Computed values

[PBE] Cs2NaInCl6 (Fm-3m), +1.6% biaxial strain in the (001) plane: mean electron effective mass = 0.44 electron masses
[LDA] trigonal GaB2N2P (P3m1), at 10 GPa: mean electron effective mass = 0.40 electron masses
[LAK] TiPtS4 (P2/m) (remark: doubtful): mean electron effective mass = 0.56 electron masses
[PBEsol] monoclinic CdSnSi2O7 (C2), biaxially strained by -0.75% in the (001) plane: mean electron effective mass = 0.36 electron masses
[optB86b-vdW] orthorhombic Ba2SeI2 (Ibam) (remark: doubtful): mean electron effective mass = 0.62 electron masses
[PBEsol] rhombohedral MgZnHf2O6 (R3): mean electron effective mass = 0.41 electron masses
[PW91] ordered MoSe0.5S1.5, 2D form, in-plane strain: +1.6%, biaxial: mean electron effective mass = 0.45 electron masses
[PBEsol] tetragonal KGaF4 (I-4m2): mean electron effective mass = 0.67 electron masses
[r2SCAN] tetragonal BiOBr, biaxially strained by +2.4% in the (001) plane: mean electron effective mass = 0.39 electron masses
[PBEsol] GaAlNP (Cm), -3% biaxial strain in the (010) plane, other dimensions held: mean electron effective mass = 0.20 electron masses
[LDA] Li2BiSbO6 (R3), +1.6% biaxial strain in the (0001) plane, other dimensions held: mean electron effective mass = 0.42 electron masses
[PBEsol] trigonal Cd3HgZn2Te6 (P3m1), at 6 GPa: mean electron effective mass = 0.06 electron masses
[GFN1-xTB (tight binding)] monoclinic SnSi11 (Cm), -2.25% [001] uniaxial strain, lateral dimensions fixed (remark: doubtful): mean electron effective mass = 0.40 electron masses
[GFN1-xTB (tight binding)] trigonal W3MoS4Se4 (P3m1), biaxially strained by -3% in the (0001) plane: mean electron effective mass = 0.84 electron masses
[PBE] Mg4Zn3O7 (R-3m), +2.4% biaxial strain in the (0001) plane: mean electron effective mass = 0.31 electron masses
[LDA] monoclinic YSc2Al3N6 (C2/m), biaxially strained by -1% in the (001) plane: mean electron effective mass = 0.34 electron masses